DFT results

With r²SCAN, we obtain for Ba2HfPbO6 (P4/mmm) (+1.2% uniaxial strain along [001]) (remark: doubtful) a hole effective mass mh* harmonically averaged over directions of 0.578 mₑ.

Calculations on In6O12Te (R-3) with SCAN (remark: doubtful) yield a hole effective mass mh* harmonically averaged over directions of 2.068 mₑ.